When the reaction NH3* → NH2* + H* on Ru(0001) precovered with 1.9 chd per nm² (1.59 nm² cell, chd: 1,3-cyclohexadiene) is calculated with rev-vdW-DF2 (remark: this method missed its lab check on clean surfaces' barriers), the activation barrier relative to the adsorbed reactant is 1.12 eV and the reverse barrier height, E$_{b}$,rev, from products at infinite separation on the surface is 1.43 eV.